First-principles data

CrNi2 (I4/mmm), (001) surface, 10.7 Å film / HSE06 hybrid DFT / density of states within about 0.2 eV of the Fermi energy: 0.772 states/eV per atom
L10 NiMn / mBEEF / density of states within about 0.4 eV of the Fermi energy: 0.489 states/eV per atom / degree of spin polarisation around E$_F$: -37.12 % / highest spin moment of any atom: 3.825 Bohr magnetons
BaSr$_3$Si$_6$ (Amm2) / PET-OMat-S (machine-learned potential) / cell volume per atom: 25.6 Å³ per atom
Hg$_2$Zn$_3$S$_2$Te$_3$ (100) surface (Imm2), thickness t = 8.4 Å / r2SCAN meta-GGA / mean NN distance: 2.490 Å / film thickness measured between the outermost atomic centers: 7.619 Å / shortest nearest-neighbor distance: 2.268 Å
Cs$_3$ZnH$_5$ (I4/mcm), Au-on-Zn substitution, on 1 of 4 sublattice sites / r2SCAN meta-GGA / net spin magnetic moment per cell: 1 Bohr magnetons / highest spin moment of any atom: 0.172 Bohr magnetons
SrCo$_3$Ge$_2$ (P6/mmm), Cu-on-Co substitution, on 1 of 18 sublattice sites / HSE06 hybrid DFT / density of states within about 0.4 eV of the Fermi energy: 0.296 states/eV per atom
MgPt$_8$ (I4/mmm), Ni-on-Pt substitution (next to 1 Mg and 11 Pt), on 1 of 24 sublattice sites / r2SCAN meta-GGA / density of states within about 0.4 eV of the Fermi energy: 0.983 states/eV per atom
Rb$_2$PdAgF$_6$ (I4/mmm), Ba-on-Rb substitution, on 1 of 6 sublattice sites / DFT (PBEsol) / unit cell dimension a: 6.166 Å / cell length c: 8.649 Å / average distance from the impurity site to the 12 nearest atoms: 2.916 Å / lattice volume change on a per-atom basis: 1.754 %